Simulation summary

[Eliashberg theory (on r2SCAN's linear response, with PBEsol's spin-orbit correction)] Y2Hf2N3 [C2/m, monoclinic]: Sommerfeld coefficient γ in r2SCAN, with any correction for spin-orbit coupling = 6.65 mJ/(mol K²), superconducting temperature by anisotropic Eliashberg theory in r2SCAN, with any correction for spin-orbit coupling = 1.1 K, electron-phonon coupling λ = 0.37, superconducting temperature by isotropic Eliashberg theory in r2SCAN, with any correction for spin-orbit coupling = 0.2 K, London penetration depth without defects in r2SCAN, with any correction for spin-orbit coupling = 90 nm, coherence length without defects in r2SCAN, with any correction for spin-orbit coupling = 1496 nm
[r2SCAN] YCu2Si2 [I4/mmm]: mean ε2 of the transitions between bands from 800 to 2500 nm = 19.6, mean absorption of a small sphere in water from 700 to 1350 nm = 6.3 μm² per μm³, mean absorption of a small sphere in water from 400 to 700 nm = 14.9 μm² per μm³
[HSE06 with independent particles] Mg2Ga2Te2S3 [P-3m1, trigonal], wavelength: 1310: absorption coefficient at 1310 nm on HSE06's bands = 0 per μm, electronic permittivity by independent particles on HSE06's bands = 6.27
[r2SCAN] ScFe4Si2 [Pnnm, orthorhombic], no spin: volume = 12.2 Å³/atom